{"compound": "non-crystalline Al2O3 with 7.2 surface OH groups per square nanometer", "system": "reaction O-H* + Ru(tmm)(CO)3 → O-Ru(CO)3(tmm·H)* (Ru(tmm)(CO)3 = tricarbonyl(trimethylenemethane)ruthenium) at a full inhibitor layer of acetylacetone (enol) (bound by Hacac + OH* → C5H7O2* + H2O; 3.6 per nm²), less one molecule per cell,, supercell area 1.11 nm², p_gas = 10 Pa", "method": "transition-state theory on optB88-vdW//r²SCAN+rVV10", "remark": "not checked against measurements; an unconfirmed saddle; one patch of a glass that a learned potential made; the slab has a lower form; with estimated vibrations", "Arrhenius activation energy of the reaction from the adsorbed state (250 °C) [eV]": 1.57, "log10 of the rate constant of the reaction from the adsorbed state in s⁻¹ (250 °C)": -3.2, "log10 of the reverse rate constant in s⁻¹ (250 °C)": 4.0, "log10 of the forward rate per site in s⁻¹, ignoring the reverse reaction (250 °C)": -11.8}
{"compound": "AlN(0001) slab with a mixed top termination of 75% Al–NH2 and 25% Al–NH3", "system": "surface N atom (bonded to 3 H and Al; donating 2 H bonds to N, donating an H bond to O; 0.1 Å below the adsorbate-free surface's top heavy atom) beside reacted acetic acid (split into C2H3O2 (with no bond to the surface) and H (on N)), adsorbate coverage of 1.00 per nm²", "method": "r²SCAN ΔSCF on r²SCAN+rVV10 geometries", "remark": "its lab check passed, but had no case like this; the slab has an unscreened polarization field; the slab's own field lowers the top's lines by roughly 0.55 eV against the substrate's; other products may be lower", "core-level N 1s binding energy (from the vacuum level of the adsorbate-free surface, calibrated to one measured line) [eV]": 402.99, "core-level N 1s binding-energy shift (relative to the substrate's own line) [eV]": 2.29, "initial-state part of the N 1s shift (relative to the substrate's own line) [eV]": 1.13}
{"compound": "Rh(111) with adsorbed HI and no other surface species or termination layer", "system": "not dissociated, surface concentration 1.01E14 cm-2", "method": "vdW-DF2", "remark": "at best metastable, as a reacted form is lower in r2SCAN+rVV10", "shortest bond from adsorbate I to surface Rh [Å]": 2.81}
{"compound": "copper (Cu)", "space_group": "Fm-3m", "system": "under [100] uniaxial compressive stress", "method": "DFT-r2SCAN", "shortest Cu-Cu distance (among the unstrained crystal's neighbours, at the highest stress) [Å]": 2.48, "longest Cu-Cu distance (among the unstrained crystal's neighbours, at the highest stress) [Å]": 2.64}
{"compound": "B3 aluminum arsenide", "system": "Mo interstitial", "method": "DFT-r2SCAN", "remark": "the spin is unsure; a lower state may be missing", "unpaired electrons (charge +2)": 2, "unpaired electrons (charge +1)": 1, "unpaired electrons (charge 0)": 0.0, "local moment on the Mo atom (charge +2, in its PAW sphere) [μB]": 1.42, "local moment on the Mo atom (charge +1, in its PAW sphere) [μB]": 0.71}
{"compound": "β-silicon nitride", "system": "O hopping between interstitial positions, path: the lowest for long-range travel along one line, charge 0", "method": "DFT-r2SCAN", "remark": "not checked against measurements", "lowest principal value of the saddle's elastic dipole less the ground state's orientation average (positive if it expands the crystal) [eV]": -3.6, "middle principal value of the saddle's elastic dipole less the ground state's orientation average (positive if it expands the crystal) [eV]": 4.5, "highest principal value of the saddle's elastic dipole less the ground state's orientation average (positive if it expands the crystal) [eV]": 8.7}
{"compound": "monoclinic gallia", "system": "F-for-O substitution paired with a Ga vacancy, charge +1, spin 3/2, on the Ga site with 4 O at a mean 1.84 Å and the O site with 3 Ga at a mean 1.91 Å, about Cs symmetry, nucleus: Ga with 6 O at 1.93 to 2.07 Å, 1.99 Å from the atom with the most spin, mean of 2 alike", "method": "DFT-HSE06", "remark": "the ground state is unsure", "quadrupole coupling eQVzz/h of ⁶⁹Ga [MHz]": 9.94, "field-gradient asymmetry η": 0.72, "net spin on the atom (in its Voronoi cell) [electrons]": -0.006, "net s spin on the atom (in its PAW sphere) [electrons]": -0.004, "net p spin on the atom (in its PAW sphere) [electrons]": -0.007, "net d spin on the atom (in its PAW sphere) [electrons]": 0.001}
{"compound": "H-terminated Si0.5Ge0.5(100)-(2×1) (one H per dimer atom)", "system": "reaction Ge-H* + SiHCl3 → Ge-Cl* + SiH2Cl2, supercell area of 1.22 nm²", "method": "HSE06-D3(BJ)//r²SCAN+rVV10", "remark": "r2SCAN+rVV10 missed its lab check on barriers; one random arrangement of the alloy", "activation barrier (from the adsorbed state) [eV]": 1.40, "transition-state energy (relative to the separated reactants) [eV]": 0.92}
{"compound": "gaseous SnMe(NMe2)3⁺", "system": "doublet, cation of: tris(dimethylamido)(methyl)tin", "method": "ωB97X-D3(BJ)", "largest N-Sn-N angle [degrees]": 110}
{"compound": "gas-phase electron-impact dissociative ionization e + SbFCl → SbCl⁺ + F + 2e", "method": "CCSD(T)//ωB97X-D3(BJ)", "remark": "not checked against measurements", "thermochemical threshold energy at 0 K [eV]": 12.73}
{"compound": "C", "space_group": "Fd-3m", "system": "Sr on C's site, charge -1, 1 unpaired electron, no free-carrier scattering, 1e20 defects/cm³, 300 K, relaxation-time approximation", "method": "r²SCAN + T-matrix and Boltzmann transport", "remark": "this method missed its lab check on dopants that give free carriers; leaves out scattering by the defect's spin or reorientation; its structure depends on the supercell's size", "phonon frequency (below which 50% of the heat is carried) [THz]": 12, "phonon mean free path (below which 50% of the heat is carried) [nm]": 120}
{"compound": "SiCl(CH3)3/Co(0001)", "method": "rev-vdW-DF2", "zero-point energy change on adsorption [eV]": 0, "net Bader charge on the adsorbate [e]": -0.01, "work function change on adsorption (one adsorbate per 0.85 nm²) [eV]": -1.31, "highest harmonic wavenumber of the adsorbate [cm-1]": 3030}
{"compound": "Ni adatom on freestanding 1H-MoS2 (monolayer) with a triple S-column vacancy around one ring", "method": "RPBE on r²SCAN+rVV10 geometries", "remark": "the same calculation in r2SCAN+rVV10 missed its lab check", "binding energy (at its deepest site, against the free atom, positive if bound) [eV]": 4.09, "energy relative to the free atom (at the transition state for passing through) [eV]": -3.12, "energy relative to an adatom on the pristine sheet (at its deepest site) [eV]": -1.44, "energy relative to an adatom on the pristine sheet (at the transition state for passing through) [eV]": -0.47}
{"compound": "oxygen vacancy in amorphous InGaZnO4", "method": "HSE06 (relaxed in HSE06)", "remark": "a learned potential made the glass; probably too shallow; leaves out levels buried in the valence band; some of its traps are shallow in r2SCAN, and may ionise in a larger cell", "standard deviation over sites of the filled Kohn-Sham defect level (charge 0) [eV]": 0.33}
{"compound": "Ir(111) with adsorbed SiHCl3 and no other surface species or termination layer", "system": "not dissociated, surface concentration 0.98E14 cm-2", "method": "r²SCAN+rVV10", "remark": "partly dissociated, with a bond stretched by over 18%; at best metastable, as a reacted form is lower in r2SCAN+rVV10", "deformation energy of the surface [eV]": 0.23, "deformation energy of the adsorbate [eV]": 4.35, "interaction energy of the deformed adsorbate and surface [eV]": -6.15, "nonlocal dispersion term of the adsorption energy [eV]": -0.70, "zero-point energy change on adsorption [eV]": -0.02, "highest harmonic wavenumber of the adsorbate [cm-1]": 2236}
{"compound": "Al(C2H5)I2 adsorbed on Al-terminated γ-TiAl(110)", "method": "optB88-vdW//rev-vdW-DF2", "remark": "the same calculation in rev-vdW-DF2 missed its lab check on binding energies; some starts fell apart, so it may be short-lived", "harmonic free energy of adsorption at 10 Pa (200 °C) [eV]": -0.57, "harmonic free energy of adsorption at 10 Pa (300 °C) [eV]": -0.29, "harmonic free energy of adsorption at 10 Pa (400 °C) [eV]": -0.01}